First-principles data

Crystal  Case  Theory  Remark  Length of the O–H bond [angstrom]  d_min(O–Mg) [angstrom]  max. O-Mg bond distance [angstrom]  Substrate–adsorbate bond distance d(O–Mo) [angstrom]
MgO(111) (hydroxylated, bridging OH: 13.1 nm⁻²)  surface O atom (bonded to H and 3 Mg, and to Mo of the adsorbate; 0.1 Å above the adsorbate-free surface's top heavy atom; one of 2 alike) beside the adsorbed product of the step O-H* + MoO2Cl2 → O-MoO2Cl* + HCl, at a coverage of 1.09/nm²  r2SCAN+rVV10  the product may have lower forms  0.96  2.07  2.19  2.42